Computed values

At the DFT (PBE) level, Co2PtPd (Pmmm) (magnetic moments reversed on every other (110) plane) shows a total magnetic moment per atom of 0.00 μ_B/atom.
According to optB88-vdW, Fe3NiB4 (Pm) (+0.8% biaxial strain in the (010) plane) has a total magnetic moment per atom of 0.31 μ_B/atom.
According to r2SCAN meta-GGA, Co3Ag (Pmmm) (-1.5% biaxial strain parallel to (001)) has a total magnetic moment per atom of 1.37 μ_B/atom.
According to DFT-LDA, MnPtGa2 (Fm-3m) (at the lattice parameters of MnCoGa2) has a total magnetic moment per atom of 0.00 μ_B/atom.
At the r2SCAN+rVV10 level, HfCoSi (F-43m) shows a total magnetic moment per atom of 0.33 μ_B/atom.
According to r2SCAN meta-GGA, IrCo (R-3m) has a total magnetic moment per atom of 0.00 μ_B/atom.
According to DFT (PBE), FeCoPdCu (Pmmm) (+1.5% biaxial strain in the (001) plane) has a total magnetic moment per atom of 1.24 μ_B/atom.
At the DFT (PBEsol) level, CrNiSb (P-62m) (+1% biaxial strain in the (0001) plane) shows a total magnetic moment per atom of 1.04 μ_B/atom.
At the r2SCAN meta-GGA level, Na4CuPdF8 (P-1) (+1.2% biaxial strain parallel to (001)) shows a total magnetic moment per atom of 0.07 μ_B/atom.
At the DFT (PBEsol) level, Fe3Co2Pd (P-3m1) shows a total magnetic moment per atom of 2.02 μ_B/atom.
According to DFT (PBEsol), TiBiFe2O6 (R3) has a total magnetic moment per atom of 0.02 μ_B/atom.
According to DFT (PBE), AuCrS2 (R-3m) (remark: not the ground state) has a total magnetic moment per atom of 0.75 μ_B/atom.